Simulation summary

compound & case & functional & remark & reaction energy [eV] & reaction energy (to the product, at the best site found) [eV] \\
\hline
clean Ge(001)-(2×1) apart from the reaction site & reaction PHC(CH3)3* → PC(CH3)3* + H* (decomposition of an adsorbed fragment; the group's H moves to a surface Ge atom that is three or more bonds from its site, and its P atom bonds to a surface Ge atom that is two bonds from its site) at the two atoms of one dimer (Ge-PHC(CH3)3 and Ge-H), slab model with a 2.56 nm² lateral cell & HSE06-D3(BJ)//r2SCAN+rVV10 & not checked against measurements & 0.34 & 0.18 \\